Calculated properties

Q: What does PBE+U give for orthorhombic Gd₃Pt₈Sn₃ in Pnnm?
A: The net moment is 1.54 μB per atom.

Task: estimate the HSE06 result for tetragonal BaMnSb₂ in I4/mmm (uniaxial strain ∥ [110]: +1.5%).
Answer: net moment 0.00 μB per atom

Task: estimate the LAK result for tetragonal LaMnMg₂ in P4/mmm (at the lattice parameters of LaMnAl₂).
Answer: net moment 0.93 μB per atom

Task: estimate the PBEsol result for AlVC2 in P3m1 (-2% uniaxial strain along [0001]).
Answer: net moment 0.03 μB per atom

Q: What does rev-vdW-DF2 give for trigonal CrAsCl in P3m1 (remark: not the ground state)?
A: The net moment is 1.05 μB per atom.

Task: estimate the r2SCAN result for tetragonal VRh₂O₆ in P4₂/mnm.
Answer: net moment 0.00 μB per atom

Task: estimate the PBE result for orthorhombic Y₃MnB₇ in Cmcm.
Answer: net moment 0.01 μB per atom

Task: estimate the WC result for alpha-MnSO₄ (FM).
Answer: net moment 0.83 μB per atom

Task: estimate the PBE result for trigonal Fe₂CuNi in P3m1.
Answer: net moment 1.42 μB per atom

Task: estimate the PBE result for hexagonal BaTiN₂ in P6̄m2 (remark: doubtful).
Answer: net moment 0.17 μB per atom

Q: What does PBEsol give for tetragonal VTaO₄ in I4̄m2 (magnetic moments reversed on every other (110) plane)?
A: The net moment is 0.00 μB per atom.

Q: What does PBE give for tetragonal VO₂ in I4/m (FM)?
A: The net moment is 0.33 μB per atom.

Q: What does r2SCAN give for monoclinic SnCrO₃ in P2₁/m?
A: The net moment is 0.60 μB per atom.

Task: estimate the PBE result for tetragonal TaCoAl₂ in P4/mmm (remark: doubtful).
Answer: net moment 0.10 μB per atom

Q: What does PBE give for rhombohedral Ag₃Cu₂CoSn₂ in R3m?
A: The net moment is 0.18 μB per atom.

Q: What does PBE give for gamma-Ni?
A: The net moment is 0.67 μB per atom.
When Ni (Fm-3m) is measured, the saturation moment per atom is 0.61 μB (fcc).